Calculated properties

Calculations on the reaction MoOCl3(g) + Al(CH3)3(g) → Mo(s) + AlCl3(g) + CO(g) + 1/2 H2(g) + 2 CH4(g) with r²SCAN+rVV10//rev-vdW-DF2 (remark: this method missed its lab check, putting depositions too far uphill) yield an electronic reaction energy of -1.76 eV, a reaction free energy with each gas at 1 bar (200 °C) of -2.99 eV, a reaction free energy with each gas at 1 bar (300 °C) of -3.21 eV and a reaction free energy with each gas at 1 bar (400 °C) of -3.44 eV. Calculations on the reaction Ru(EtCp)2(g) + 19 H2(g) → Ru(s) + 14 CH4(g) with r²SCAN+rVV10//rev-vdW-DF2 (remark: this method missed its lab check, putting depositions too far uphill) yield an electronic reaction energy of -15.85 eV, a reaction free energy with each gas at 1 bar (200 °C) of -10.57 eV, a reaction free energy with each gas at 1 bar (300 °C) of -10.04 eV and a reaction free energy with each gas at 1 bar (400 °C) of -9.45 eV. Calculations on the reaction RhCl(PF3)2(g) + 1/2 H2O2(g) → Rh(s) + 2 PF3(g) + 1/2 O2(g) + HCl(g) with rev-vdW-DF2 (remark: this method missed its lab check, putting depositions too far uphill) yield an electronic reaction energy of 0.59 eV, a reaction free energy with each gas at 1 bar (200 °C) of -0.95 eV, a reaction free energy with each gas at 1 bar (300 °C) of -1.23 eV and a reaction free energy with each gas at 1 bar (400 °C) of -1.50 eV.